DFT results

compound, space group, system, functional, result
antifluorite Rh2As, -, "Rh(i) (q = 0) defect, periodic cell with 24 atoms", optB88-vdW, average DOS within approximately ±0.4 eV of the Fermi level 0.410 states/eV per atom
tetragonal RhAl2 intermetallic, P4/mmm, -, DFT (r2SCAN), average DOS within approximately ±0.4 eV of the Fermi level 0.346 states/eV per atom
trigonal TiPtSe4 (titanium platinum selenide), P-3m1, "Sb(Ti) defect, substituted fraction x = 1/4", DFT (PBE), average DOS within approximately ±0.4 eV of the Fermi level 0.242 states/eV per atom
orthorhombic Ni2GeSi, Pmm2, -, RPBE, average DOS within approximately ±0.4 eV of the Fermi level 0.314 states/eV per atom
orthorhombic Li3Au2F5 (lithium gold fluoride), Immm, -, DFT (PBE), average DOS within approximately ±0.4 eV of the Fermi level 0.238 states/eV per atom
C15 ZrMo2, Fd-3m, -, SCAN, average DOS within approximately ±0.4 eV of the Fermi level 0.593 states/eV per atom
cubic HfAl2 intermetallic, Fd-3m, "Au(Al) defect, 25% Au-doped", DFT (PBE), average DOS within approximately ±0.4 eV of the Fermi level 0.639 states/eV per atom
monoclinic TaSnS3Se, Pm, "Ga(Sn) defect, substituted fraction x = 1/4", rev-vdW-DF2, average DOS within approximately ±0.4 eV of the Fermi level 0.296 states/eV per atom
orthorhombic Ta2NbWAl12 intermetallic, Pmmm, "V(Al) (q = 0) defect (site 5 of 6), periodic cell with 32 atoms", DFT (r2SCAN), average DOS within approximately ±0.4 eV of the Fermi level 0.194 states/eV per atom
ZrSe3, P21/m, -, DFT (r2SCAN), average DOS within approximately ±0.4 eV of the Fermi level 0.092 states/eV per atom
rhombohedral HfZrMoW3 intermetallic, R3m, -, DFT (PBE), average DOS within approximately ±0.4 eV of the Fermi level 0.504 states/eV per atom; alloy formation enthalpy from the F-43m parent compounds HfZrW4 and HfZrMo4 2.239 meV per atom
cubic Hf3TiN4 (hafnium titanium nitride), Pm-3m, -, SCAN, average DOS within approximately ±0.4 eV of the Fermi level 0.349 states/eV per atom
hexagonal NbSiC2, P63mc, -, BLYP, average DOS within approximately ±0.4 eV of the Fermi level 0.423 states/eV per atom
rhombohedral Ni4AuCuSn2 intermetallic, R-3m, -, DFT (r2SCAN), average DOS within approximately ±0.4 eV of the Fermi level 0.527 states/eV per atom
CdO, Fm-3m, "Li substituting for Cd, 1 in 16", DFT (r2SCAN), average DOS within approximately ±0.4 eV of the Fermi level 0.423 states/eV per atom
orthorhombic Nb2AsP, Imm2, "Se(As) defect, 20% Se-doped", TPSS, average DOS within approximately ±0.4 eV of the Fermi level 0.267 states/eV per atom
hexagonal TaW2C3 (tantalum tungsten carbide), P-6m2, "Ta(W) (q = 0) defect, periodic cell with 24 atoms", DFT (PBEsol), average DOS within approximately ±0.4 eV of the Fermi level 0.425 states/eV per atom
hexagonal HfAuGa intermetallic, P-6m2, "(11-20) face, film 6.7 angstroms in thickness", vdW-DF2, average DOS within approximately ±0.4 eV of the Fermi level 0.782 states/eV per atom
trigonal Ta2N (tantalum nitride), P-3m1, "Se(N) defect, substituted fraction x = 1/9", PW91, average DOS within approximately ±0.4 eV of the Fermi level 0.448 states/eV per atom
trigonal Ti2S3Te, P3m1, -, rev-vdW-DF2, average DOS within approximately ±0.4 eV of the Fermi level 0.645 states/eV per atom
δ-MoN, P63mc, -, r²SCAN+SOC, average DOS within approximately ±0.4 eV of the Fermi level 0.376 states/eV per atom
monoclinic Si6GeCSn4, Pm, "Al(Si) defect (site 2 of 6), 16.7% Al-doped", DFT (r2SCAN), average DOS within approximately ±0.4 eV of the Fermi level 0.192 states/eV per atom
Heusler Ni2MnSn, Fm-3m, "Sb(Sn) defect, 25% Sb-doped", DFT (PBEsol), average DOS within approximately ±0.4 eV of the Fermi level 0.627 states/eV per atom; spin polarization near the Fermi level -24.84 %; total spin moment ms of the cell 15.68 Bohr magnetons; highest spin magnetic moment among all atomic sites 3.483 Bohr magnetons
hexagonal HfMoN2 (hafnium molybdenum nitride), P-6m2, -, DFT (LDA), average DOS within approximately ±0.4 eV of the Fermi level 0.423 states/eV per atom